the reaction Ru(Me-amd)2(CO)2* → Ru(Me-amd)2(CO)* + CO* on Ru(10-15) precovered with 5.9 CH3 per nm², 1.69 nm² cell, Me-amd: N,N'-dimethylacetamidinate | harmonic transition-state theory on RPBE//rev-vdW-DF2 (remark: the saddle has no imaginary mode on a rigid slab; the layer rearranges into a higher form than its reference, and a lower one may exist; the search may have missed a lower arrangement of the layer; may be too fast, as any rise to the separated fragments isn't counted) | base-10 logarithm of the reaction probability per incident gas molecule at 300 °C, if not blocked by the layer -48.4
CH$_3$OH* → CH$_3$O* + H* on Mo(110) already carrying 3.6 × 10¹⁴ PF$_3$/cm², A = 1.12 nm² | harmonic transition-state theory on rev-vdW-DF2 (remark: this method missed its lab check on clean surfaces' barriers; any barrier to entering the layer is left out) | base-10 logarithm of the reaction probability per incident gas molecule at 300 °C, if not blocked by the layer 0.0